First-principles data

[transition-state theory on r²SCAN+rVV10] a single Co adatom on two layers of pseudomorphic Pd on Mo(110) (remark: not checked against measurements; probably depends on the cell's size; the added element's arrangement is assumed): k_hop per path along the easiest direction (T = 25 °C) = 58 s⁻¹, k_hop per path along the easiest direction (T = 100 °C) = 8600 s⁻¹, k_hop per path along the easiest direction (T = 250 °C) = 2.6e+06 s⁻¹, k_hop per path along the easiest direction (T = 400 °C) = 6.1e+07 s⁻¹
[transition-state theory on RPBE with r²SCAN+rVV10's prefactor] isolated Au adatom on strained Cu(110) (in-plane ε_xx = ε_yy = −3%) (remark: not checked against measurements): k_hop per path along the easiest direction (T = 25 °C) = 2.3e+06 s⁻¹, k_hop per path along the easiest direction (T = 100 °C) = 3.4e+07 s⁻¹, k_hop per path along the easiest direction (T = 250 °C) = 7.4e+08 s⁻¹, k_hop per path along the easiest direction (T = 400 °C) = 4.1e+09 s⁻¹
[HSE] ordered ZnSe0.25S0.75 [P-43m], As replacing S (As_S), atomically ordered alloy (remark: not checked against measurements): full width at half maximum of the emission band at 300 K for electron capture at charge 0 = 0.39 eV
[r²SCAN] tantalum substituted for titanium at the (113) twin boundary in C54-structured TiSi2, area per solute 0.72 nm², axis convention a < b < c (remark: not checked against measurements): impurity segregation energy at the most favourable site with respect to a substitutional lattice site in bulk TiSi2 (negative = exothermic) = 0.13 eV
[DD-r²SCAN + one-dimensional multiphonon theory with HSE06 coupling] ordered Hf0.5Zr0.5O2 [Pc], vacancy on the O sublattice paired with Mg replacing Hf (V_O–Mg_Hf), 2Hf+1Zr-coordinated O site (mean 2.11 Å), net spin polarization 1 μB in the +1 charge state and 0 μB in the 0 charge state (remark: one charge is never the lowest (negative U); the host also self-traps holes; from an extrapolated curve; near or past the s-wave limit, so it only shows fast capture; such values missed their lab check badly, and real capture can be far faster): hole trapping cross-section at 300 K, direct multiphonon mechanism, trap charge 0 before capture = 2.1e-14 cm²
[r²SCAN+rVV10] a single H adatom on Au(100): closest Au separation at the diffusion saddle point (lowest-barrier hop) = 1.69 Å, vertical distance above the clean surface's outermost atom at the saddle of the minimum-barrier hop = 0.82 Å, QTAIM (Bader) charge at the saddle point of the lowest-barrier hop = -0.04 e, absolute Hirshfeld spin moment of the adatom at the saddle point of the easiest hop = 0.00 μ_B
[RPBE on r²SCAN geometries] Ni2Si [Pnma], Y impurity, Δμ_i ≤ 0 and vacancy E_f ≥ 0 as the only bounds on the rich limits, no limits from other compounds (remark: the same calculation in r2SCAN missed its lab check; this route is in doubt): equilibrium activation energy for diffusion by the Ni vacancy mechanism, relative to its most stable site (Ni-rich limit) = 3.49 eV, equilibrium activation energy Q for diffusion via Ni vacancies in the Si-rich limit, measured from its lowest-energy site = 1.32 eV
[HSE06 (partly with r²SCAN force constants) + T-matrix and Boltzmann transport] bixbyite In2O3 [Ia-3], interstitial Si, charge +4, no free-carrier scattering, 1e20 defects/cm³ (remark: the same calculation in r2SCAN missed its lab check on dopants that give free carriers; the defect's scattering is probably a little low): κ_lat at 300 K with boundary scattering (L = 20 nm) = 2.86 W/m-K, κ_lat at 300 K with boundary scattering (L = 100 nm) = 4.04 W/m-K, κ_lat at 300 K with boundary scattering (L = 1000 nm) = 6.22 W/m-K
[LC-ωPBE] near-interface Si dangling bond (two C and one O back-bonds) at SiO2/3C-SiC(001), 0.8 Å into the 3C-SiC from interface 1, total charge 0, reaction: Si• + HF → Si-F + H (remark: one path at one site in one model; not checked against measurements): ΔE_rxn (separated reactants → separated products) = 0.36 eV
[harmonic transition-state theory on r²SCAN+rVV10//rev-vdW-DF2] reaction H2O2* → 2 OH* on Ir(111) precovered with 1.9 (MeCp) per nm², lateral cell area: 1.61 nm² (remark: the same calculation in rev-vdW-DF2 missed its lab check on clean surfaces' barriers; no saddle was found on the path): lg(k_fwd/s⁻¹) at 200 °C = 13.0, lg(k_fwd/s⁻¹) at 300 °C = 13.1, lg(k_fwd/s⁻¹) at 400 °C = 13.1, base-10 logarithm of the per-site reverse rate constant in s⁻¹ at 300 °C and unit coverages = -10.8
[HSE06 on r²SCAN geometries] non-crystalline Ga-Zn oxide of metal composition Ga:Zn = 1:2, O atom (bonded to 2 Ga and 2 Zn at 1.90 to 2.05 Å), defect-free, melt-quenched sample 6 (remark: such values missed their lab check; a learned potential made the glass): ¹⁷O quadrupolar coupling constant C_Q = 2.74 MHz
[HSE] beta-N4Si3, vacancy on the N sublattice paired with O replacing N (V_N–O_N), first N site 3-coordinate by Si, mean 1.73 Å, second N site 3-coordinate by Si, mean 1.74 Å, spin-only moments 0 μB (charge +2) and 1 μB (charge +1), charge +2 in a higher-lying local minimum (remark: one charge is never the lowest (negative U); the pair isn't bound at some charges; such values missed their lab check): full width at half maximum of the emission band at 0 K for electron capture at charge +2 = 0.56 eV
[r²SCAN molecular dynamics] H-terminated Si0.5Ge0.5(100)-(2×1) (one H per dimer atom), recoil ejection of H from the surface, 25° off-normal (outward) kick at a random open azimuth to the topmost H with 1 H-Ge bond to the surface, 3.461 eV, one trajectory, 1.22 nm² cell, 0 K: site-projected magnetic moment of the H (atomic spheres) at 2.61 fs = 0.00 μ_B, site-projected magnetic moment of the H (atomic spheres) at 5.59 fs = 0.00 μ_B, site-projected magnetic moment of the H (atomic spheres) at 11.47 fs = 0.34 μ_B
[r²SCAN] amorphous InGaZnO_x (In/Ga/Zn molar ratio 1/2/1), O atom (bonded to 1 In, 1 Ga and 1 Zn; 3.01 Å from the defect) at interstitial H (charge -1; as H on metal; nearest metals Ga at 1.5 Å, Ga at 2.6 Å, Ga at 2.8 Å, Ga at 3.4 Å and Zn at 3.4 Å) (remark: such values missed their lab check; a learned potential made the glass; usually not the lowest form at this charge; includes a lasting rearrangement of the glass; the sign means little, as η is near 1): ¹⁷O quadrupolar coupling constant C_Q = 3.43 MHz, η (EFG) = 0.98
[HSE] theta-Al2O3 [C2/m], vacancy on the Al sublattice paired with Hf replacing Al (V_Al–Hf_Al), charge +1, spin 3/2, on the Al site with 4 O at a mean 1.77 Å and the Al site with 4 O at a mean 1.77 Å, about Cs symmetry, nucleus: O with 3 Al at 1.77 to 1.97 Å, 3.81 Å from the atom with the most spin (remark: the ground state is unsure): spin-up minus spin-down p occupation in the atom's PAW sphere = 0.184 electrons
[HSE] hexagonal La2O3 [P-3m1], N replacing O paired with N replacing O (N_O–N_O), charge +1, spin 1/2, on the O site with 6 La at a mean 2.73 Å and the O site with 4 La at a mean 2.39 Å, about Cs symmetry, nucleus: O with 4 La at 2.36 to 2.46 Å, 4.8 Å from the atom with the most spin (remark: this charge is never the stable one): ¹⁷O A_iso = -3.23 MHz, ¹⁷O anisotropic HFCC A_aniso (A∥ = A_iso + 2A_aniso) = -0.84 MHz, C_Q(¹⁷O) = -0.46 MHz, quadrupole asymmetry parameter = 0.27, spin density integrated over the atom's Voronoi cell = 0.005 electrons, spin-up minus spin-down p occupation in the atom's PAW sphere = 0.004 electrons
[HSE06+D3(BJ)] interstitial O defect in the near-interface region of an amorphous HfO2/monolayer WS2 stack, 0.3 Å into the monolayer WS2 from interface 1, bonded to 3 Hf at charge +1, bonded to 3 Hf at charge -2 (remark: one site in one model; shallow levels aren't counted; includes a wider rearrangement of the stack; the defect moves or rebonds away from this site; its depth differs with its charge): equilibrium charge state at E_F = E_VBM of monolayer WS2 = 0.00 e, lowest-energy charge state when the Fermi level is at the conduction band edge of the WS2 monolayer = -2 e
[r²SCAN] non-crystalline In-Ga oxide of metal composition In:Ga = 1:5, Ga atom (bonded to 4 O at 1.82 to 1.89 Å) (the 3rd highest in coupling of 4 such), defect-free, melt-quenched sample 4 (remark: such values missed their lab check; a learned potential made the glass; the sign means little, as η is near 1): ⁷¹Ga quadrupolar coupling constant C_Q = 13.6 MHz, η (EFG) = 0.95
[r²SCAN] 2H-Se2W, P replacing Se (P_Se), 2H polytype, at the measured lattice, charge -1, C3v symmetry, local vibrational mode: the highest of 2: proportion of the vibrational mode's kinetic energy localised on the phosphorus of the defect = 0.88, mode KE fraction on one W at 2.43 Å from defect P (max. of 3 values) = 0.04, fraction of the mode's kinetic energy on a W atom 2.43 Å from the defect's P atom (2nd largest fraction among 3 such atoms) = 0.04, fraction of the mode's kinetic energy on a W atom 2.43 Å from the defect's P atom (3rd largest fraction among 3 such atoms) = 0.03, angle between the c axis and the displacement of the defect P atom = 0 °
[r²SCAN+rVV10] a shorted capacitor of wurtzite AlN (0001) between Ru(0001) electrodes, 8 cation planes thick, hcp Ru strained to fit the film, abrupt single-domain model, with 1/3 N removed for each outermost cation at its top interface, polarized away from the top interface (remark: not checked against measurements): out-of-plane polarization P_z of the film's central structure, evaluated at zero field with the nonpolar layered hexagonal phase as the reference = 137.3 μC/cm², D (mid-film) = 139.1 μC/cm², out-of-plane strain ε_zz in the middle of the film (vs. bulk at the same in-plane lattice constants) = 0.2 %, bulk value of the average out-of-plane cation–anion polar shift = 0.59 Å
[LC-ωPBE-D3(BJ)/SMD//B3LYP-D4] oxidative attack of aqueous H2O2, together with HF, on the Ge–Si bond of the SiGe model cluster GeH3-SiH3, +3 explicit H2O, [preassociated etchant] = 1 M, stepwise oxidation (remark: this method missed its lab check; the change with temperature is unreliable; ωB97M-V's barriers for Ge and SiGe are far above those from measured etch rates): lg(k/s⁻¹) per bond from Eyring theory at 80 °C and c(preassociated etchant) = 1 mol/L = -10.0
[r²SCAN] amorphous InGaZnO_x (In/Ga/Zn molar ratio 1/1/2), Zn atom (bonded to 4 O and 1 H; to 5 O without the defect; 1.77 Å from the defect) at interstitial H (charge -1; as H on metal; nearest metals Zn at 1.8 Å, Zn at 1.8 Å, Zn at 2.5 Å, Zn at 2.7 Å and In at 3.0 Å) (remark: not checked against measurements; a learned potential made the glass; usually not the lowest form at this charge; without the cell's charged background, about 0.2 eV higher per unit of positive charge; with the core hole its sign may differ): initial-state chemical shift of the Zn 1s binding energy from its mean in the defect-free film = 0.18 eV, initial-state Zn 1s core-level binding energy shift relative to the same atom in the defect-free structure = -0.22 eV
[r²SCAN on HSE06 geometries] zinc-blende GaAs [F-43m], N on As's site next to Se on As's site, charge 0, spin 1/2, about Cs symmetry, nucleus: Ga with 1 N at 2.04 Å, 2 As at 2.50 Å and 1 Se at 2.70 Å, with the most spin (remark: this charge is never the stable one; the cell is far too small for this state; the isotropic part lacks core polarization; in a test radical the isotropic part was over 25% off the all-electron value): ⁶⁹Ga isotropic hyperfine coupling = 1157 MHz, anisotropic part (A∥ − a_iso)/2 of the ⁶⁹Ga hyperfine interaction = 1.21 MHz
[r²SCAN+rVV10] polar orthorhombic (Pca21) HfO2 with Lu on 6.25% of the cation sites and compensating vacancies on 1.56% of the O sites, (001) film at -2% biaxial strain, one quasi-random Hf30Lu2O63 cell, uniform polarization reversal with oxygen crossing the cation planes, through Pbcm: mean anion displacement relative to the cations = 0.694 Å, path-averaged Z* per anion = -1.98 e
[PBE0-D3(BJ)//ωB97X-D3(BJ)] Ta(OH)3Br2 + H2O → Ta(OH)4Br + HBr (gas-phase protonolysis) (remark: the same calculation in ωB97M-V missed its lab check on activation energies): singlet TS enthalpy at 298 K with respect to the isolated reactants (step 2 of 2) = -24.4 kJ mol⁻¹
[binary-encounter-Bethe (BEB) theory on Hartree-Fock orbitals with an ωB97M-V threshold] gaseous Ni(PMe3), name: (trimethylphosphine)nickel (remark: not checked against measurements; its ionization threshold is unsure; a ground state's spin is unsure): total electron impact ionisation cross-section at 8 eV = 1.36 Å², total electron impact ionisation cross-section at 10 eV = 2.27 Å², total electron impact ionisation cross-section at 12 eV = 3.00 Å², total electron impact ionisation cross-section at 15 eV = 4.29 Å², total electron impact ionisation cross-section at 20 eV = 7.24 Å², total electron impact ionisation cross-section at 30 eV = 11.9 Å²
[r²SCAN] Ti [P63/mmc], free-standing [2-1-10] nanowire (d = 0.61 nm), periodic cell containing 5 atoms (remark: this method missed its lab check on elements' work functions; partly reconstructed from the ideal cut; magnetic here, unlike the bulk, perhaps spuriously): Φ = 3.60 eV
[DD-PBE0 on HSE06 geometries] cubic O3Y2, H interstitial defect paired with Ca replacing Y (H_i–Ca_Y), charge -1, spin 1/2, on the Y site with 6 O at a mean 2.28 Å, about C1 symmetry, nucleus: O with 4 Y at 2.25 to 2.32 Å, 2.76 Å from the atom with the most spin (remark: this charge is never the stable one): ¹⁷O A_iso = -6.71 MHz, ¹⁷O anisotropic HFCC A_aniso (A∥ = A_iso + 2A_aniso) = -4.15 MHz, C_Q(¹⁷O) = -0.77 MHz, spin density integrated over the atom's Voronoi cell = 0.022 electrons
[TASK on r²SCAN geometries] S-doped AlN (P63mc, 2.78% of N sites substituted, 1.3×10²¹ cm⁻³), supercell with periodic neutral dopants, lattice constants from r2SCAN for the undoped host, m site, no spin-orbit (remark: not checked against measurements): supercell magnetic moment per dopant atom = 1 μ_B, local magnetic moment of S = 0.00 μ_B, spin moment on the atoms adjacent to S = 0.13 μ_B
[CCSD(T)//ωB97X-D3(BJ)] gas-phase dissociative electron attachment e⁻ + GeH3(OtBu) → GeH3⁻ + OtBu (remark: not checked against measurements): thermodynamic threshold energy at 0 K = 2.22 eV
[r²SCAN] non-crystalline Ga-Zn oxide of metal composition Ga:Zn = 2:1, O atom (bonded to 3 Ga; 2.67 Å from the defect) at an O vacancy with one H 3.0 Å away (charge -1; as H on metal; the missing O was bonded to 2 Ga and 2 Zn; the metals nearest to the vacant site are Ga at 1.1 Å, Ga at 1.7 Å, Zn at 2.5 Å, Ga at 3.2 Å and Zn at 3.4 Å) (remark: not checked against measurements; a learned potential made the glass; metals trap two of the electrons; includes a lasting rearrangement of the glass; without the cell's charged background, about 0.2 eV higher per unit of positive charge; with the core hole its sign may differ): initial-state chemical shift of the O 1s binding energy from its mean in the defect-free film = 0.46 eV, initial-state O 1s core-level binding energy shift relative to the same atom in the defect-free structure = 0.02 eV
[rev-vdW-DF2] bare TiN(100), ordered monolayer of the carboxylic acid C8H8O2 (R-COOH → RCOO* + ½ H2, R = benzyl), 3.2 molecules per nm², 2 per cell (remark: this kind of calculation missed its lab check; such tilts were far too large): average tail tilt angle from the surface normal = 69.5 °